When the (110) surface of A15 Mo3Al (Pm-3n) (ending in half a plane of Al over Mo) is calculated with DFT (r2SCAN), the change in distance of the outermost Al atoms from the slab midplane on relaxation is -0.08 Å.
When the (110) surface of diamond (C) (half a plane of C termination above C) is calculated with DFT (r2SCAN), the change in distance of the outermost C atoms from the slab midplane on relaxation is -0.13 Å.
We ran DFT (r2SCAN) on the (121) surface of ZnInCrS4 (Imma) (ending in half a plane of S over half a plane of Cr, half a plane of S and S) and found that its change in distance of the outermost S atoms from the slab midplane on relaxation is -0.15 Å.
We ran DFT (r2SCAN) on the (001) surface of ZrPtSi (Pnma) (ending in Pt over Si) and found that its change in distance of the outermost Pt atoms from the slab midplane on relaxation is -0.28 Å.
We ran r2SCAN+rVV10 on an AuCrTe4(10-1) slab (P2/m) (half a plane of Au termination above Te) and found that its change in distance of the outermost Au atoms from the slab midplane on relaxation is -0.97 Å.
When a Ba3Ge5(110) slab (Cmcm) (Ge termination above Ge and 2 Ba) is calculated with DFT (r2SCAN), the change in distance of the outermost Ge atoms from the slab midplane on relaxation is 0.07 Å.
We ran DFT (r2SCAN) on a half-Heusler TiCoSb(110) slab (TiCoSb termination above TiCoSb) and found that its change in distance of the outermost Ti atoms from the slab midplane on relaxation is -0.17 Å, its change in distance of the outermost Co atoms from the slab midplane on relaxation is -0.20 Å and its change in distance of the outermost Sb atoms from the slab midplane on relaxation is 0.20 Å.
When an Al2Si2O7(11-1) slab (C2/c) (2 O termination above AlO) is calculated with DFT (r2SCAN), the change in distance of the outermost O atoms from the slab midplane on relaxation is -0.18 Å.
When a VNiGe(210) slab (Pnma) (Ge termination above V) is calculated with DFT (r2SCAN), the change in distance of the outermost Ge atoms from the slab midplane on relaxation is 0.07 Å.
When the (110) surface of BaSn2O3 (C2/c) (ending in O over 2 Sn, O and Ba2O2) is calculated with DFT (r2SCAN), the change in distance of the outermost O atoms from the slab midplane on relaxation is -0.58 Å.
When the (110) surface of Sc2TaRu3 (Cmmm) (ending in half a plane of Ru over Sc, Ru and Ta) is calculated with DFT (r2SCAN), the change in distance of the outermost Ru atoms from the slab midplane on relaxation is -0.32 Å.
We ran DFT (r2SCAN) on an Y2Rh3Pt(01-12) slab (R-3m) (half a plane of Rh termination above Y) and found that its change in distance of the outermost Rh atoms from the slab midplane on relaxation is -0.20 Å.
When an Ag2PtF6(0001) slab (R-3) (3 F termination above Ag) is calculated with r2SCAN+rVV10, the change in distance of the outermost F atoms from the slab midplane on relaxation is 0.01 Å.
We ran DFT (r2SCAN) on a TaSiAs(101) slab (P4/nmm) (As termination above Si) and found that its change in distance of the outermost As atoms from the slab midplane on relaxation is -0.09 Å.
When an IrTe2(100) slab (C2/m) (Te termination above Ir) is calculated with DFT (r2SCAN), the change in distance of the outermost Te atoms from the slab midplane on relaxation is -0.13 Å.
When a BaMnFeF7(010) slab (P21/c) (F termination above F and Mn) is calculated with r2SCAN+U, the change in distance of the outermost F atoms from the slab midplane on relaxation is 0.47 Å.